GGA-PBEsol predicts that Au6CdAg in Cmmm has a volume of 17.2 A^3/atom.